First-principles data

[HSE06@PBE] Tl₃BiSbCl₉ in #156: calculated lowest direct bandgap = 3.490 eV
[SevenNet-l3i5 (machine-learned potential)] Sc₂In₃AlN₆ in #6: G_Hill = 77.82 GPa, Hill Young's modulus EH = 203.8 GPa, Poisson's ratio νH in the Hill approximation = 0.309, polycrystalline longitudinal sound velocity = 6.663 km/s, transverse sound velocity vt of the polycrystalline aggregate = 3.502 km/s, Debye temperature derived from elastic moduli = 510.8 K
[PBEsol] NaLiTi2O4 in C2/m, -2% biaxial strain in the (001) plane: calculated bandgap energy = 0.0 eV
[PBE0@PBE] SrCaO₂ in #187: calculated bandgap energy = 5.7 eV
[PBE] MgGeO₃ in #8: first-shell ⟨d⟩ at the Ge site = 1.877 Å
[PBE] VMoS5 in I4mm, at 8 GPa: a-axis lattice constant = 6.259 Å, cell parameter along the c axis = 9.184 Å, crystallographic density Dx = 2.835 g/cm^3, mean NN distance = 2.133 Å, shortest S–X distance (X in the first shell) = 2.038 Å, maximum first-shell S–neighbour separation r_max = 2.260 Å
[PBE] RuRhCo₂ in #12, +2% biaxial strain parallel to (100): maximum first-shell Rh–neighbour separation r_max = 2.683 Å, (100) out-of-plane strain = -0.961 %
[EAM (force field)] Ta5Co11 in P4mm (remark: without LO-TO splitting): ω_max(Γ) = 280 1/cm
[RPBE] Pt₂GeSi in #11 (remark: doubtful: it includes the strain energy of another functional's geometry): enthalpy of formation = -0.5 eV per atom
[LDA] ZrGeSi₂O₈ in #10, -1% biaxial strain parallel to (100): calculated bandgap energy = 1.2 eV
[PBEsol] ZnNi2O4 in Imma, -2.25% uniaxial strain along [100]: V/N = 10 Å^3/atom
[LDA] B₂NAs in #156: bulk elastic modulus = 201 GPa